{"compound": "gas-phase reaction [RhCl(CO)2]2 → 2 RhCl(CO)2", "method": "ωB97M(2)//PBE0-D3(BJ)", "remark": "not checked against measurements", "enthalpy of dissociation at 298 K [kJ/mol]": 274.9}